DFT results

formula, system, method, remark, result
Y-doped 180° (010) domain wall (Y on the Zr site) in the polar orthorhombic Pca2_1 phase of ZrO2, "with the tetragonal pattern reversed and the polar layers in register, which is locally Pbca, charge -1, defect at (0, 0, 0) of the non-polar parent's cell, one defect per 54 Å² of wall", PBEsol on r2SCAN+rVV10 geometries, "not checked against measurements; uncorrected for its images' field, which can attract the wall", "defect binding energy at the domain wall, where positive values favour binding 0.040 eV; abs(E_domain 1 − E_domain 2) of the defect 0.000 eV"
CH3CHC_ads on rhodium (211), -, r2SCAN+rVV10//rev-vdW-DF2, the same calculation in rev-vdW-DF2 missed its lab check; the slab's lower magnetic state isn't used, formation energy w.r.t. CH4(g) + H2(g) 2.02 eV
amorphous-phase Ga2O3, "O atom (bonded to 3 Ga; 3.15 Å from the defect) at an O vacancy (charge +2; the missing O was bonded to 3 Ga; nearest metals Ga at 2.4 Å, Ga at 2.5 Å, Ga at 2.6 Å, Ga at 3.5 Å and Ga at 3.5 Å)", r²SCAN, such values missed their lab check; a learned potential made the glass; includes a lasting rearrangement of the glass, NQCC C_Q for ¹⁷O 6.16 MHz; asymmetry parameter η of the electric field gradient tensor 0.53
[Hg(H2O)6]^2+ + C3H4N2 <=> [Hg(C3H4N2)(H2O)5]^2+ + H2O (aqueous), "ligand, in any protonation state: imidazole", PBE0-D3(BJ)/SMD//B3LYP-D4 with no outer waters, the same calculation in ωB97M-V/SMD missed its lab check; the method's mean absolute error on like measurements is 8.8 log units, decadic logarithm of the complexation constant at 25 °C 8.8
the gas-phase dissociative electron attachment e⁻ + HCO → CO + H⁻, -, B2GP-PLYP-D3(BJ)//ωB97X-D3(BJ), not checked against measurements, thermochemical threshold at 0 K 0.16 eV
decomposition of adsorbed Al(N(CH3)2)2F to adsorbed Al(N(CH3)2)2 and adsorbed F on CoAl(110) terminated by both Al and Co, -, harmonic transition-state theory on RPBE//rev-vdW-DF2, -, "decadic logarithm of the forward rate coefficient in s⁻¹ at 200 °C 4.6; decadic logarithm of the forward rate coefficient in s⁻¹ at 300 °C 6.3; decadic logarithm of the forward rate coefficient in s⁻¹ at 400 °C 7.5; lg(k_rev/s⁻¹) at 300 °C, site-normalised, unit coverages 13.1; common logarithm of the reaction probability per molecule striking the surface from the gas at 300 °C -4.6"
an adlayer of OH on Al/Ni-terminated NiAl(110), 0.94 nm² cell, optB88-vdW//rev-vdW-DF2, not checked against measurements; lies above a mixture of thinner and denser layers in rev-vdW-DF2, "adsorbate formation energy averaged over the layer, 4.3 nm⁻², with chemical potentials set by H2O(g) and H2(g) -0.94 eV; adsorbate formation energy averaged over the layer, 6.4 nm⁻², with chemical potentials set by H2O(g) and H2(g) -0.94 eV; adsorbate formation energy averaged over the layer, 8.5 nm⁻², with chemical potentials set by H2O(g) and H2(g) -0.97 eV"
perfect crystal of bcc Mo, "pulled normal to (321) at 0 K with the lateral lattice held and no shear, in its smallest cell, which allows no slip, tension positive", RPBE, -, normal stress at 0% elongation -0.2 GPa; normal stress at 3% elongation 10.5 GPa; normal stress at 6% elongation 18.7 GPa; normal stress at 9% elongation 25.1 GPa; normal stress at 12% elongation 30.0 GPa; normal stress at 15% elongation 33.4 GPa
"Cu(110) slab, initially bare, with F surface coverage of 5.6 atoms per square nanometre", 0.72 nm² cell, rev-vdW-DF2//r2SCAN+rVV10, r2SCAN+rVV10 missed its lab check on level shifts, surface work function 6.58 eV; Δφ vs. the unmodified surface 1.85 eV
amorphous phase of In-Ga-Zn-O with 1:4:1 cation stoichiometry, "Ga atom (bonded to 4 O at 1.82 to 1.93 Å), defect-free, quenched sample 2", r²SCAN, "such values missed their lab check; a learned potential made the glass; the sign means little, as η is near 1", NQCC C_Q for Ga-71 -22.5 MHz; asymmetry parameter η of the electric field gradient tensor 0.90
H/Si(001)-(2×1), "reaction H(g) + H* → H2(g) (abstraction by a radical) at a surface Ge atom next to Ge, 2.36 nm² cell", HSE06-D3(BJ)//r2SCAN+rVV10 with a CCSD(T) cluster correction, not checked against measurements, "E(separated products) − E(separated reactants) -1.40 eV; E(adsorbed products) − E(separated reactants), before desorption -1.42 eV; desorption energy of the gaseous product 0.03 eV"
amorphous InZnO_x (In/Zn = 1/1), "mean spectrum of 8 random O atoms, defect-free, quenched sample 1, 1 eV broadening, energy scale calibrated to ZnO's measured peak", LAK with a full core hole on r2SCAN geometries, not checked against measurements; a learned potential made the glass, "O K-edge XANES peak height (absolute cross section, peak 1 of 2) 0.84 Mb; O K-edge XAS intensity at the top of peak 2 of 2 (as a cross section) 0.70 Mb"
Ta_Ru in the outermost atomic layer of Ru(10-10), -, r2SCAN+rVV10 on rescaled rev-vdW-DF2 geometries, the same calculation in rev-vdW-DF2 missed its lab check on pure metals, substitution energy of Ta for Ru relative to bulk Ta and bulk Ru -1.15 eV; energy of segregation from the corresponding site 4.6 Å deep to this site (negative if favorable) -0.36 eV
"AlN(0001), with NH2 on three in four of the top Al atoms and NH3 on the rest, carrying the product of Ru(tmm)(CO)3 → Ru(tmm)(CO)2* + CO", "reaction Ru(tmm)(CO)2* + H2 → Ru(tmm)(CO)(H2)* + CO, 1.00 nm² cell, gas at 10 Pa", transition-state theory on HSE06-D3(BJ)//r2SCAN+rVV10, not checked against measurements; the adsorbed and transition states count from slightly different forms of the surface; the polar slab has an unscreened field; the precursor's own reaction is doubtful; the reference surface relaxed to a lower form; with estimated vibrations, "log10 k_fwd (k_fwd in s⁻¹, adsorbed reactant) at 250 °C -8.8"
amorphous Ta2O5 surface bearing 4.7 OH groups per nm², "reaction O-H* + Ru(chd)(CO)3 → O-Ru(CO)3(chd·H)* (Ru(chd)(CO)3 = tricarbonyl(1,3-cyclohexadiene)ruthenium), 1.27 nm² cell, gas at 10 Pa", transition-state theory on r2SCAN+rVV10, "this method missed its lab check on sticking probabilities; one patch of a glass that a learned potential made; other bonds change too; the product can fall back, so it assumes a further step that takes 1 s; the slab has a lower form; with estimated vibrations", "log₁₀ of the net reaction rate per surface site (s⁻¹) at 150 °C, side reactions ignored -7.6; log₁₀ of the net reaction rate per surface site (s⁻¹) at 250 °C, side reactions ignored -9.1; log₁₀ of the net reaction rate per surface site (s⁻¹) at 350 °C, side reactions ignored -10.2; log₁₀ of the net reaction rate per surface site (s⁻¹) at 450 °C, side reactions ignored -11.0"
H/Si(001)-(2×1) (fully covered apart from the reacting sites), "band of the rock of SiH3 bonded to Si (mixed with the motion of the slab's own bonds; 4 modes per cell) at the reacting site after the step Si2H6(g) → SiH3* + SiH3* (at the two atoms of one dimer (bare Si and bare Si)), 2.4 nm² cell", rev-vdW-DF2, the product may have lower forms, intensity-weighted band center in the harmonic approximation 503 cm^-1
dissociation of adsorbed MoO2(NH3)Br into adsorbed MoO2(NH2)Br and H on Mo/N-terminated β-Mo2N(001), -, RPBE//rev-vdW-DF2, -, activation barrier relative to the adsorbed reactant 0.75 eV
the gas-phase ion-pair formation e⁻ + AlCl2(dmp) → AlCl(dmp)⁺ + Cl⁻ + e⁻, dmp: 3-dimethylaminopropyl, ωB97M-V//ωB97X-D3(BJ), not checked against measurements, thermochemical threshold at 0 K 7.08 eV
InGaZnO4 in a low-density amorphous state at 4.75 g/cm³, "Ga atom (bonded to 4 O; 3.67 Å from the defect) at an O vacancy (charge 0; the missing O was bonded to 3 In and 1 Ga; nearest metals In at 2.0 Å, Ga at 2.0 Å, In at 2.2 Å, In at 2.5 Å and Zn at 3.5 Å)", r²SCAN, not checked against measurements; a learned potential made the glass; with the core hole its sign may differ, "initial-state chemical shift of the Ga 1s binding energy from its mean in the defect-free film -0.72 eV; Ga 1s binding energy shift without final-state effects, relative to the same atom in the absence of the defect -0.02 eV"
amorphous SiO2 surface bearing 4.1 OH groups per nm², "reaction [C2H3O2]* + Hf(MeCp)2Me2 → Me* + [C2H3O2]Hf(MeCp)2Me (Hf(MeCp)2Me2 = dimethylbis(methylcyclopentadienyl)hafnium) at a full inhibitor layer of acetic acid (bound by AcOH + OH* → C2H3O2* + H2O; 3.4 per nm²), 1.45 nm² cell, gas at 10 Pa", transition-state theory on rev-vdW-DF2//r2SCAN+rVV10, not checked against measurements; one patch of a glass that a learned potential made; the separated products may be too high; the slab has a lower form; with estimated vibrations, "Arrhenius activation energy of the gaseous product's desorption step, 250 °C 0.91 eV; log10 k_des (k_des in s⁻¹) for the gaseous product at 250 °C 10.2"
amorphous HfO2 with 6.7 OH per nm², "reaction [C2H5O]* + Hf(NMe2)4 → NMe2* + [C2H5O]Hf(NMe2)3 (Hf(NMe2)4 = tetrakis(dimethylamido)hafnium) at a full inhibitor layer of ethanol (bound by EtOH + OH* → C2H5O* + H2O; 5.9 per nm²), 1.19 nm² cell", rev-vdW-DF2//r2SCAN+rVV10, not checked against measurements; one patch of a glass that a learned potential made, ΔEr for forming the adsorbed products from the non-interacting reactants -0.18 eV; E(separated products) − E(separated reactants) 0.42 eV
polar orthorhombic (Pca21) Hf0.5Zr0.5O2 with Mg on 3.12% of the cation sites and compensating vacancies on 1.56% of the O sites, "(111) film at 0% biaxial strain, one quasi-random Zr16Hf15MgO63 cell, uniform polarization reversal with the polar and spacer layers swapping roles", r²SCAN, the same calculation in r2SCAN+rVV10 missed its lab check; real films switch at far lower fields, "Ec (intrinsic, max. path slope, forward) 11.4 MV/cm; intrinsic coercive field from max. dE/dP along the path, backward switching 10.2 MV/cm"
gaseous IrH(NH2)Cl(CO)3, -, ωB97X-D3(BJ), -, dipole moment 4.16 D
gas-phase dissociative ionization e⁻ + TeH(vinyl) → TeH + C2H3⁺ + 2 e⁻, -, PBE0-D3(BJ)//ωB97X-D3(BJ), not checked against measurements, thermochemical threshold at 0 K 11.27 eV